Simulation summary

[LAK on r2SCAN geometries] low-density a-InGaZnO4 (ρ = 4.75 g/cm³), In atom (bonded to 5 O; 3.53 Å from the defect) at interstitial H (charge +1; as a hydroxyl; nearest metals In at 2.5 Å, In at 2.6 Å, In at 2.7 Å, Zn at 2.9 Å and Ga at 3.2 Å) (remark: such values missed their lab check, which had only other elements; a learned potential made the glass): QCC C_Q for In-115 = -282 MHz